Simulation summary

Q: What does DFT-HSE06 give for an arsenic dopant on a nitrogen site in β-Si₃N₄ (N site with Si coordination number 3 and average bond distance 1.74 Å, supercell moment 1 μB for charge -3, 0 μB for charge -4) (remark: it has rearranged away from the named sites; one charge is never the lowest (negative U); an unsure charge correction)?
A: The mass-weighted displacement ΔQ between the charge states (-3/-4) is 3.81 amu^½ Å and the largest displacement of an atom between the charge states (-3/-4) is 0.35 Å.

Q: What does DFT-HSE06 give for the hydrogen interstitial in α-quartz SiO₂ (μ_tot(q = 0) = 1 μB, μ_tot(q = -1) = 0 μB) (remark: one charge is never the lowest (negative U))?
A: The mass-weighted displacement ΔQ between the charge states (0/-1) is 4.39 amu^½ Å and the largest displacement of an atom between the charge states (0/-1) is 0.61 Å.